{"formula": "amorphous InGaZnO4 cooled from the melt at 3 K/ps", "case": "metal atom (of those within 4 Å) whose 1s level changes most at an O vacancy (charge +2)", "xc": "HSE06 on r²SCAN geometries", "remark": "such values missed their lab check; a learned potential made the glass; some sites aren't minima in HSE06; some sites include a lasting rearrangement of the glass", "size of the quadrupole coupling C_Q of ⁷¹Ga (mean over 6 sites where that is Ga) [MHz]": 37.4, "size of the quadrupole coupling C_Q of ⁷¹Ga (lowest of 6 sites where that is Ga) [MHz]": 11.1, "size of the quadrupole coupling C_Q of ⁷¹Ga (highest of 6 sites where that is Ga) [MHz]": 68.4, "scatter (1σ) of the size of the quadrupole coupling C_Q of ⁷¹Ga (over 6 sites where that is Ga) [MHz]": 24.4}